r2SCAN+rVV10 run on epitaxial Pt film lattice-matched in plane to bare cubic TaN(100) (remark: this method missed its lab check on wetting; includes a change of the substrate itself; a soft, vacancy-free slab, unlike the real crystal) finished: layer-resolved formation energy per atom, ML 3, relative to unstrained bulk metal = 0.21 eV